Simulation summary

## Na<sub>2</sub>Se<sub>3</sub>Si [Cmc2<sub>1</sub>, No. 36]
DFT (r2SCAN) results
volume: 28 Å³/atom

## Cu<sub>5</sub>Ni<sub>3</sub> [Cmmm, No. 65]
OFR2 results
formation energy: 0.0 eV/atom